Computed values

1. rhombohedral InGaZnO$_{4}$ (R3m), -1.5% isotropic strain within the (0001) plane: PBE (remark: doubtful) harmonic mean of the directional hole effective masses 1.019 m_e
2. smithsonite (ZnCO$_{3}$): LDA harmonic mean of the directional hole effective masses 1.647 m_e
3. trigonal ordered AlP$_{0.5}$As$_{0.5}$ (P3m1), +3.6% shear deformation between [0001] and [1$\bar{1}$00]: r2SCAN harmonic mean of the directional hole effective masses 0.382 m_e, energy relative to the unstrained structure 3.361 meV atom⁻¹, shear component of the stress tensor 1.378 GPa
4. LaAlSc2O6 (P-3m1): PBEsol harmonic mean of the directional hole effective masses 1.245 m_e
5. monoclinic Ga$_{3}$AlP$_{3}$As (Cm), +1.5% isotropic strain within the (010) plane: GLLB-SC harmonic mean of the directional hole effective masses 0.229 m_e
6. cubic ZrOS, +2.25% isotropic strain within the (001) plane: PBEsol harmonic mean of the directional hole effective masses 0.654 m_e, energy relative to the unstrained structure 9.476 meV atom⁻¹, average in-plane stress (tensile positive) 4.518 GPa
7. monoclinic ordered AlAs$_{0.25}$Sb$_{0.75}$ (Cm), +0.75% isotropic strain within the (010) plane: PBEsol harmonic mean of the directional hole effective masses 0.175 m_e, energy relative to the unstrained structure 1.077 meV atom⁻¹, average in-plane stress (tensile positive) 0.860 GPa
8. monoclinic Sc$_{3}$BN$_{4}$ (Pm), P = 9 GPa: RPBE harmonic mean of the directional hole effective masses 1.052 m_e